crystal	symmetry	system	method	remark	result	experimental value
monoclinic HgZnMg<sub>2</sub>Se<sub>4</sub>	Cm	-	DFT-HSE06	-	V/N 26 A^3/atom	-
Cd3AlGa2Bi3Te3	Cc	-	r2SCAN+D4	-	E<sub>form</sub> -0.2 eV per atom	-
hexagonal Pm<sub>2</sub>O<sub>3</sub>	-	-	GAM	4f levels left out	theoretical bandgap 3.9 eV	-
rhombohedral PtHf<sub>3</sub>S<sub>4</sub>Te<sub>4</sub>	R3m	-	DFT-HSE06	doubtful: it includes the strain energy of another functional's geometry	E<sub>form</sub> -1.1 eV per atom	-
cubic Pb<sub>3</sub>SrPo<sub>4</sub>	Pm-3m	-	DFT-PBEsol	-	V/N 36 A^3/atom	-
tetragonal FeRbCs<sub>2</sub>F<sub>6</sub>	I4/m	(001)-layered antiferromagnetic order	DFT-HSE06	-	largest single-site spin moment (m<sub>max</sub>) 4.346 Bohr magnetons	-
orthorhombic KTlS	Pnma	-	DFT-HSE06	doubtful: it includes the strain energy of another functional's geometry	E<sub>form</sub> -0.8 eV per atom	-
monoclinic In<sub>5</sub>Br<sub>4</sub>I	C2/m	-	SCAN	doubtful	reciprocal of the direction-averaged inverse hole effective mass 0.319 m_0	-
trigonal AlIn<sub>3</sub>P<sub>2</sub>As<sub>2</sub>	P3m1	-	DFT-r2SCAN	-	E<sub>form</sub> -0.4 eV per atom	-
Ge₂Sn₂TeSSe₂	Cm, no. 8	at a pressure of 2 GPa	r2SCAN+rVV10	-	theoretical E<sub>g</sub> (direct) 0.463 eV	-
cubic GaTi<sub>3</sub>C	Pm-3m	-3% (001) biaxial strain	HSEsol+SOC	-	electronic density of states near the Fermi level (within about 0.2 eV) 0.441 states/eV per atom; E(ε) − E(0) 36.44 meV atom⁻¹; average of the two in-plane principal stresses (tension taken as positive) -15.04 GPa	-
Pb3SnSe2Te2	P4mm	-	DFT-PBEsol	-	E<sub>form</sub> -0.4 eV per atom	-
CdGa4Sb4S	R3m	+2.4% uniaxial strain along [11-20]	DFT-HSE06	-	mean lateral strain ε<sub>lat</sub> -0.554 %	-
rhombohedral HgCd<sub>6</sub>Se<sub>7</sub>	R3m	-	PET-OMAD-S+D3(BJ) (machine-learned potential)	-	lowest optical phonon frequency at Γ (imaginary shown as negative) 15.16 cm-1	-
tetragonal Mo<sub>2</sub>Co<sub>2</sub>Si<sub>3</sub>Ge	P4mm	-	PET-OMat-S (machine-learned potential)	without LO-TO splitting	maximum zone-center phonon frequency (no LO-TO splitting) 330 cm-1	-
hexagonal In<sub>5</sub>C<sub>3</sub>N	P6<sub>3</sub>mc	-	PET-MAD-S 1.6+D3(BJ) (machine-learned potential)	-	elastic stiffness constant C<sub>44</sub> 52.82 GPa; Poisson's ratio (Voigt–Reuss–Hill average) 0.282; isotropic aggregate V<sub>P</sub> 5.155 km/s; v<sub>t</sub> (polycrystal) 2.842 km/s; elastic-constant Debye temperature T<sub>D</sub> 370.4 K	-
trigonal PbSr<sub>5</sub>Te<sub>6</sub>	P-31m	-	PET-MAD-S 1.6 (machine-learned potential)	-	V/N 37 A^3/atom	-
orthorhombic Al<sub>2</sub>In<sub>2</sub>SbAs<sub>3</sub>	Cmmm	-	PET-MAD-S 1.6 (machine-learned potential)	-	V/N 22 A^3/atom	-
rhombohedral Sn<sub>2</sub>Mo<sub>15</sub>Se<sub>19</sub>	R-3c	-3% (0001) biaxial strain	DFT-PBEsol	-	lowest optical phonon frequency at Γ (imaginary shown as negative) 30.33 cm-1	-
monoclinic Zn<sub>3</sub>SeTe<sub>2</sub>	Cc	-	DFT-r2SCAN	-	electron effective mass 0.11 m_0	-
tetragonal Ga<sub>2</sub>ZnLiSc<sub>4</sub>	P4/mmm	-	DFT-r2SCAN	-	theoretical density 4.308 g/cm³; average nearest-neighbor distance 2.893 Å; lattice parameter a 4.729 Å; lattice parameter c 6.750 Å; average nearest-neighbor distance at the 8-coordinate Li site 2.930 Å	-
ilmenite-type TiMgO<sub>3</sub>	-	-4.5% uniaxial deformation along [0001]	mBJ	-	theoretical E<sub>g</sub> (direct) 4.675 eV	unstrained TiMgO3 (R-3): band gap 3.7 eV (298 K)
ZnSbAs	P3m1	-	DFT-r2SCAN	-	electronic density of states near the Fermi level (within about 0.2 eV) 0.365 states/eV per atom	-
tetragonal Cr<sub>2</sub>Nb<sub>3</sub>	P4/mmm	in the W<sub>3</sub>Cr<sub>2</sub> lattice	SCAN	-	electronic density of states near the Fermi level (within about 0.2 eV) 0.798 states/eV per atom	-